First-principles data

| Compound | Symmetry | Case | Method | Remark | Net spin moment of the cell [μB] | Largest spin moment on one atom [μB] |
|---|---|---|---|---|---|---|
| tetragonal Cu$_2$ZnGeTe$_4$ | #82 | germanium-site vanadium, substitution level 1/4 | N12 | doubtful: the moment doesn't fit the electron count, so bands are partly filled on this k-mesh | 1.185 | 1.505 |